Simulation summary

Task: estimate the the study of a defect (r2SCAN, against HSE06's band edges) result for Na in an interstitial position in BiScO3 (bismuth scandium oxide) (R3c).
Answer: E_form (mid-gap Fermi level, growth conditions favoring the defect) 2.25 eV and Na_i formation energy (E_F at midgap, elemental Na reference) 0.51 eV

Q: What does rev-vdW-DF2 give for RhTaTe2 (Pmna)?
A: The enthalpy of formation is -0.35 eV per atom.

Q: What does HSE06 give for Be3ZnTe4 (P-43m)?
A: The calculated smallest direct gap is 2.70 eV.

Q: What does the study of adsorption in HSE06 (starting from r2SCAN's structures) give for a CdMg4O5(001) slab (I4/m)?
A: The HSE06 adsorption energy of H is 0.75 eV.

Q: What does r2SCANh give for Zn17Cd18BaSe36 (I-42m)?
A: The enthalpy of formation is -0.87 eV per atom.

Task: estimate the r2SCAN result for PdIr4RhMn5 (I4mm).
Answer: enthalpy of formation -0.42 eV per atom

Q: What does r2SCAN give for Ta16CuGe4C8Se8 (P63/mmc)?
A: The calculated density is 11.33 g/cm³, the decomposition energy (negative if stable) is 25 meV atom⁻¹, the cohesive energy (E_coh) is 6.85 eV per atom and the DOS at the Fermi level is 0.26 per eV per atom.

Q: What does r2SCANh give for Al8Bi23TlO48 (P1)?
A: The enthalpy of formation is -1.70 eV per atom.

Task: estimate the r2SCAN+rVV10 result for IrBaO5 (P-1) (remark: with most of the surface rearranged).
Answer: particle elongation (Gibbs–Wulff construction) 1.04, Wulff shape flatness 1.16, surface area fraction of the dominant form on the equilibrium crystal shape 20 %, mean specific surface energy of the Wulff polyhedron 0.48 J/m2, 5 nm particle formation energy -1.292 eV per atom and ECS sphericity 0.90

Q: What does r2SCAN give for NiCoFe2As8 (P-1)?
A: The compression modulus is 129 GPa.

Task: estimate the r2SCAN result for GaPd2Ge (P21/m).
Answer: enthalpy of formation -0.51 eV per atom

Task: estimate the r2SCAN result for Ir8PdBa7F48 (P1).
Answer: enthalpy of formation -2.55 eV per atom

Q: What does r2SCAN give for CdPd3B (Pm-3m)?
A: The total magnetic moment per atom is 0.00 μB per atom.

Q: What does r2SCAN give for Sr3La3Zn2RuO12 (Cm)?
A: The maximum atomic magnetic moment μ_max is 1.53 μ_B, the saturation magnetisation μ_0M_s is 0.00 T and the min(E_non-FM) − E_FM is -9 meV per magnetic atom.

Task: estimate the r2SCAN result for CaY7Si8Te24 (R3).
Answer: modulus of rigidity (G) 8 GPa and Young's modulus of elasticity 20 GPa

Task: estimate the r2SCAN result for a half-Heusler CoHfAs(100) slab (spin polarization neglected).
Answer: E_surf 2.24 J/m2

Q: What does the study of adsorption in HSE06 (starting from r2SCAN+rVV10's structures) give for a SnTiZn2N4(010) slab (Pmn21)?
A: The HSE06 adsorption energy of O is 2.12 eV, the HSE06 adsorption energy of S is 0.23 eV and the difference in adsorption energies (O minus S) at the HSE06 level is 1.89 eV.

Q: What does r2SCAN give for CdIn2Te4 (cadmium indium telluride) (I-42m)?
A: The electronic contribution to the dielectric constant from r2SCAN is 8.58.

Task: estimate the r2SCAN result for Cs2BaSiO4 (P21/c).
Answer: total magnetic moment per atom 0.00 μB per atom

Task: estimate the r2SCAN+D4 result for Al3Ag5F14 (P4/mnc).
Answer: calculated bandgap energy 2.28 eV

Q: What does the study of a defect in HSE06 (with r2SCAN+rVV10's lattice and size correction) give for F on S's site in Th3SiS8 (I-42m)?
A: The ionisation energy of the F donor (E_CBM − E_D) from HSE06 is 0.77 eV, the acceptor transition level of the defect above the valence band maximum (HSE06) is 2.11 eV and the deepest defect level from the nearest band edge (HSE06) is 0.77 eV.

Task: estimate the r2SCAN result for RhAl (Pm-3m) (no spin).
Answer: calculated bandgap energy 0.00 eV

Q: What does r2SCAN+rVV10 give for TaBiNa2O6 (P21/c)?
A: The calculated density is 7.32 g/cm³, the decomposition energy (negative if stable) is 28 meV atom⁻¹ and the cohesive energy (E_coh) is 5.11 eV per atom.

Task: estimate the r2SCAN result for PdHfLi (I4mm).
Answer: atomic volume 17.8 A^3/atom